First-principles data

DFT-r2SCAN predicts that AlEuO5Ta in C2/c, no. 15 has a conduction-band effective mass of 1.20 m₀.
DFT-HSE06 gives C8H24Ge2InP in P-1 a computed energy band gap of 4.8 eV.
DFT-r2SCAN gives HfP2Yb in R-3m, no. 166 a formation energy from the elements of -1.6 eV atom⁻¹.
DFT-r2SCAN gives AgFePd2 in R3m, no. 160 a magnetic moment of 0.9 μ_B/atom.